Calculated properties

formula & symmetry & case & functional & surface energy γ of the (001) face with its energetically favored termination [J/m2] & WF of the (001) termination with the lowest surface energy [eV] \\
\hline
Ta$_2$Cr$_3$Ge (tantalum chromium germanide) & P6$_3$/mmc & face: (0 0 1) & DFT (r2SCAN) & 1.93 & 3.98 \\